Simulation summary

| formula | symmetry | system | method | remark | result |
|---|---|---|---|---|---|
| MnCoPtNi | Pmmm, orthorhombic | - | WC | - | density of states within about 0.2 eV of the Fermi level 1.099 states/eV per atom; mean Fermi velocity 2.574 10⁵ m/s; spin polarisation near the Fermi level 34.57 %; largest spin moment on one atom 2.841 μB |
| TaVP2 | C2, monoclinic | +1% biaxial strain in the (001) plane | r2SCAN meta-GGA | - | energy relative to the unstrained cell 3.807 meV/atom; mean in-plane stress, positive in tension 4.208 GPa |
| tungsten digermanide | I4/mmm, tetragonal | -0.5% biaxial strain in the (100) plane | CHGNet 0.3.0 (machine-learned potential) | without LO-TO splitting | highest zone-center phonon 211 cm-1 |
| V3InN4 | Pm-3m, cubic | - | MACE-MPA-0 (machine-learned potential) | not the ground state; without LO-TO splitting | highest zone-center phonon 552 cm-1 |